Q: What does PBEsol give for NbTaAgNaO6 (R3)?
A: The density is 6.393 g/cm³, the mean distance to the nearest neighbour is 2.003 Å, the lattice constant a is 5.345 Å, the lattice constant c is 15.77 Å and the mean distance from the Ag site to its 6 nearest neighbours is 2.445 Å.

Q: What does PBEsol+D3 give for PbMgAs2 (P3m1)?
A: The volume is 28.0 Å³ per atom.

Q: What does PBE give for Ni6FeMn (P4/mmm) (+2.4% biaxial strain in the (110) plane)?
A: The magnetic moment is 1.27 μB per atom.

Task: estimate the PBEsol result for Pt5PdGe3 (Amm2) (+5.4% shear strain between [100] and [001]).
Answer: mean distance to the nearest neighbour 2.496 Å, shortest distance from Ge to its first shell of neighbours 2.450 Å and longest distance from Ge to its first shell of neighbours 2.877 Å

Q: What does PBEsol+D3 give for SnGeSi2O8 (Cmm2) (remark: doubtful: it includes the strain energy of another functional's geometry)?
A: The formation energy is -2.24 eV per atom.

Q: What does LDA give for FePd3B2 (Fmm2) (remark: not the ground state)?
A: The magnetic moment is 0.42 μB per atom.

Q: What does PBEsol give for Pb2ZrNbO6 (P4/mmm)?
A: The volume is 13.6 Å³ per atom.

Q: What does PET-OMat-S+D3(BJ) (machine-learned potential) give for MoSeTe (P-6m2)?
A: The lowest optical phonon at the zone centre (negative if imaginary) is 27.59 cm⁻¹.